| formula | symmetry | case | theory | remark | result |
|---|---|---|---|---|---|
| InAl4Sb5 | Imm2 | - | DFT-PBE | - | formation enthalpy -0.2 eV/atom |
| Ga2AlPAs2 | P3m1 | (11-20) surface, 4.0 Å film | DFT-PBE | - | ionization potential (IP) 5.5 eV |
| WMoN2 | P3m1 | - | SevenNet-l3i5 (machine-learned potential) | - | lowest optical phonon frequency at Γ (imaginary shown as negative) 60.73 cm-1 |
| WTaSe4 | - | nanosheet | DFT-PBEsol | doubtful | electronic DOS in a window of about ±0.4 eV centered on the Fermi energy 0.493 states/eV per atom |